When the reaction [C4H9O3P]H* + Ru(EtCp)(dmpd) → [C4H9O3P]Ru(EtCp)* + Hdmpd (Ru(EtCp)(dmpd) = (2,4-dimethylpentadienyl)(ethylcyclopentadienyl)ruthenium) at a full inhibitor layer of butylphosphonic acid (bound by BuPO3H2 + OH* → PC4H10O3* + H2O; 0.7 per nm²) on methylated amorphous SiO2 with 2.8 Si-CH3/nm² and 1.4 OH/nm² (model of SiOCH) (1.45 nm² supercell, gas pressure 10 Pa) is calculated with transition-state theory on r²SCAN+rVV10 (remark: not checked against measurements; from a constrained structure, not a true saddle; one patch of a glass that a learned potential made; the slab may have a lower form; the top may be a constrained point on the way into the layer; with estimated vibrations), the log10 of the first-order rate constant for reaction of the adsorbed species, in s⁻¹, at 250 °C is -1.5, the lg(k_rev/s⁻¹), T = 250 °C is 4.2 and the log10 of the reactive sticking coefficient at 250 °C is -13.2.
When the reaction Ru(chd)(CO)2* + H2 → RuH(CO)2(chd·H)* on amorphous MoO3 with 4.1 OH per nm² (a model of molybdenum's native oxide), carrying the product of Ru(chd)(CO)3 → Ru(chd)(CO)2* + CO (1.46 nm² supercell, gas pressure 10 Pa) is calculated with transition-state theory on HSE06-D3(BJ)//r²SCAN+rVV10 (remark: not checked against measurements; its electronic state is in doubt; one patch of a glass that a learned potential made; the precursor's own reaction is doubtful; with estimated vibrations), the log10 of the first-order rate constant for reaction of the adsorbed species, in s⁻¹, at 250 °C is 8.1.
We ran transition-state theory on optB88-vdW//r²SCAN+rVV10 on the reaction [C2H3O2]* + HfCpCl3 → Cl* + [C2H3O2]Hf(C5H5)Cl2* (HfCpCl3 = trichloro(cyclopentadienyl)hafnium) at a full inhibitor layer of acetic acid (bound by AcOH + OH* → C2H3O2* + H2O; 6.7 per nm²), less one molecule per cell, on amorphous HfO2 with 6.7 OH per nm² (1.19 nm² cell, gas at 10 Pa) (remark: not checked against measurements; an unconfirmed saddle; one patch of a glass that a learned potential made; other bonds change too; with estimated vibrations) and found that its log10 of the first-order rate constant for reaction of the adsorbed species, in s⁻¹, at 250 °C is 0.8.
We ran transition-state theory on rev-vdW-DF2//r²SCAN+rVV10 on the reaction Hf(NMe2)4 → Hf(NMe2)3* + NMe2* (Hf(NMe2)4 = tetrakis(dimethylamido)hafnium) at a full inhibitor layer of aniline (bound by aniline → C6H6N* + ½ H2; 2.7 per nm²) on clean (110) surface of tungsten (1.48 nm² supercell, gas pressure 10 Pa) (remark: not checked against measurements; the inhibitors move aside, over an unknown barrier; with estimated vibrations) and found that its log10 of the first-order rate constant for reaction of the adsorbed species, in s⁻¹, at 250 °C is -8.6.